Au14ZnIn (space group P4/mmm), neutral H interstitial, 32-atom cell, from the pure elements by r2SCAN+SOC (remark: doubtful: it includes the strain energy of another functional's geometry) => formation energy 0.8 eV